Simulation summary

Task: estimate the DFT-r2SCAN result for the (100) surface of orthorhombic SrPbO3 in Pnma (ending in 2 O over SrO).
Answer: Δz of surface O (positive away from the slab center) -0.24 angstrom

Q: What does DFT-r2SCAN give for the (101) facet of YbSn in No. 123 (top layer YbSn, then YbSn)?
A: The E_surf is 0.71 J/m².

Q: What does DFT-r2SCAN give for the (010) surface of BaNb8O14 in Pbam (ending in O over half a plane of O and 2 Nb)?
A: The E − E_VBM of occupied surface states is 0.27 eV and the isotropic surface stress f (tensile positive) is -1.3 N/m.

Task: estimate the r²SCAN with HSE06 band edges result for C_O in CdGaON in No. 29 (remark: further charges may be stable).
Answer: transition level (+4/+2) above Ev 0.41 eV, transition level (+4/+2) below Ec 1.24 eV, transition level (+2/-1) above Ev 1.53 eV and transition level (+2/-1) below Ec 0.12 eV

Task: estimate the DFT-r2SCAN result for a nearest-neighbor Si_C–Al_Si pair in 4H-silicon carbide in No. 186.
Answer: binding energy (Al_Si[-1] + Si_C[+1] ⇌ (Al_Si-Si_C)[0], positive means attraction) 0.62 eV and binding energy (Al_Si[-1] + Si_C[0] ⇌ (Al_Si-Si_C)[-1], positive means attraction) -0.43 eV

Q: What does DFT-HSE06 give for the (001) facet of AgTa2F12 in No. 2 (top layer F, then F and TaF, from the bulk band edges)?
A: The electron affinity (EA) is 7.60 eV.

Q: What does DFT-r2SCAN give for a small electron polaron in Sr3Co(CN)3 in No. 176 (remark: no self-trapped carrier was found)?
A: The polaron self-trapping energy is 0.00 eV.

Q: What does DFT-r2SCAN give for the (001) facet of NiIr2 in No. 71 (top layer Ni, then Ir)?
A: The work function is 4.48 eV.

Q: What does r²SCAN with HSE06 band edges give for N_O in trigonal lithium niobate?
A: The emission bandwidth at 300 K for electron capture by a center of charge 0 is 0.67 eV.

Q: What does r²SCAN+rVV10 with HSE06 band edges give for Se vacancy in WSeS in P-6m2 (in the growth that favours it most)?
A: The E_f(q = 0, EF = E_VBM) is 1.84 eV, the E_f(q = -1, EF = E_VBM) is 3.29 eV and the E_f(q = -2, EF = E_VBM) is 5.07 eV.

Task: estimate the DFT-r2SCAN result for the (111) facet of Ti6Ga2O in No. 225 (top layer half a layer of O, then Ti3Ga, from the bulk band edges).
Answer: electron affinity (EA) 4.37 eV

Q: What does r²SCAN+rVV10 with HSE06 band edges give for C on Sb's site in Ca6Sb2AsP in P21/c (remark: further charges may be stable)?
A: The ZPL position for hole capture by a center of charge -1 is 0.93 eV, the Franck–Condon relaxation energy on hole trapping by the -1 charge state is 0.64 eV, the average phonon energy ⟨ħω⟩ for hole trapping at a defect of charge -1 is 18 meV, the lower limit on the Huang–Rhys factor for hole capture by a center of charge -1 is 36.4 and the classical hole capture barrier (q = -1) is 0.03 eV.

Task: estimate the DFT-r2SCAN result for the (10-10) facet of La2RhAl3 in No. 194 (top layer 2 La, then Al).
Answer: Δz of surface La (positive away from the slab center) 0.09 angstrom

Q: What does r²SCAN+U give for a random solid solution of Sr2V0.75Ru0.25O4 in No. 139 (remark: One of its two starts of the spins gave no result, and may have been far lower, so its energies are only upper limits)?
A: The mean first-shell distance R for V–O pairs is 1.93 angstrom and the mean first-shell distance R for Ru–O pairs is 1.99 angstrom.

Task: estimate the DFT-r2SCAN result for the (010) surface of Co5Ga in C2/m (ending in half a plane of CoGa over 2 Co).
Answer: Δz of surface Co (positive away from the slab center) -0.22 angstrom and Δz of surface Ga (positive away from the slab center) 0.00 angstrom

Task: estimate the DFT-r2SCAN result for P in dilute solid solution in luberoite (Pt5Se4) (remark: it replaces Se; with a chemical potential of -0.84 eV for the replaced atom).
Answer: enthalpy of solution from the pure element -1.06 eV